First-principles data

DFT-PBEsol gives magnesium zinc selenide (MgZnSe2) (P3m1, no. 156) (+2.25% uniaxial deformation along [0001], cell otherwise fixed) a static k value of 9.1.